Compound & System & Method & Remark & Result \\
\hline
a-SiO$_2$ with an OH site density of 4.1 sites/nm² & dicarbonyl(cyclopentadienyl)(ethyl)ruthenium adsorbed on a full inhibitor layer of bis(dimethylamino)dimethylsilane (bound by SiMe2(NMe2)2 + H* → SiC4H12N* + C2H7N; 2.1 per nm²), A = 1.45 nm² per cell & r2SCAN+rVV10 & one patch of a glass that a learned potential made; the slab has a lower form & shortest adsorbate–surface H–O distance (H of the adsorbate, O of the surface) 2.47 Å; height of the precursor Ru atom above the topmost heavy atom of the undisturbed layer 1.4 Å; net Bader charge of the adsorbed molecule -0.01 e \\
a-HfO$_2$ with an OH site density of 6.7 sites/nm² & reaction O-[C6H11]* + MoO2Cl2 → O-MoOCl2(O[C6H11])* at a full inhibitor layer of 3-hexyne (bound by hexyne + H* → C6H11*; 2.5 per nm²), less one molecule per cell,, A = 1.19 nm² per cell & rev-vdW-DF2//r2SCAN+rVV10 & not checked against measurements; from a constrained structure, not a true saddle; one patch of a glass that a learned potential made & transition-state level, with the zero of energy at the separated reactants 0.68 eV; surface reaction barrier starting from the adsorbed state 1.44 eV \\
clean tungsten (110) surface & reaction AlMe2(OiPr) → AlMe(OiPr)* + Me* (AlMe2(OiPr) = isopropoxodimethylaluminium) at a full inhibitor layer of aniline (bound by aniline → C6H6N* + ½ H2; 2.7 per nm²), 1.48 nm² surface unit cell, gas-phase pressure of 10 Pa & transition-state theory on rev-vdW-DF2//r2SCAN+rVV10 & not checked against measurements; an unconfirmed saddle; the inhibitors move aside, over an unknown barrier; the product can fall back, so it assumes a further step that takes 1 s; the top may be a constrained point on the way into the layer; with estimated vibrations & base-10 logarithm of the per-site net rate in s⁻¹ at 150 °C, assuming no competing reactions -12.1; base-10 logarithm of the per-site net rate in s⁻¹ at 250 °C, assuming no competing reactions -12.8; base-10 logarithm of the per-site net rate in s⁻¹ at 350 °C, assuming no competing reactions -13.3 \\
bare TiN(100) & reaction [C7H8N]* + MoO2Cl2 → Cl* + [C7H8N]MoO2Cl at a full inhibitor layer of p-toluidine (bound by toluidine → C7H8N* + ½ H2; 5.6 per nm²), less one molecule per cell,, 1.78 nm² cell, gas at 10 Pa & transition-state theory on rev-vdW-DF2//r2SCAN+rVV10 & not checked against measurements; from a constrained structure, not a true saddle; the top may be a constrained point on the way into the layer; with estimated vibrations & log k (base 10, k in s⁻¹) for the surface reaction from the adsorbed state at 400 °C -3.9 \\
clean copper (111) surface & reaction Mo(C6H6)2 → Mo(C6H6)* + C6H6*, A = 0.88 nm² per cell & rev-vdW-DF2//r2SCAN+rVV10 & not checked against measurements; a structure isn't fully relaxed & energy of the adsorbed products relative to the separated reactants -0.75 eV \\
clean ruthenium (0001) surface & tetrakis(dimethylamido)hafnium adsorbed on a full inhibitor layer of 1-hexene (bound by BuCHCH2 → C6H11* + ½ H2; 4.4 per nm²), less one molecule per cell,, 1.57 nm² surface unit cell, gas-phase pressure of 10 Pa & transition-state theory on r2SCAN+rVV10 & not checked against measurements; with estimated vibrations & log10 of the fractional coverage of physisorbed or chemisorbed intact molecules in equilibrium with the gas at 250 °C, not counting reactions -5.9 \\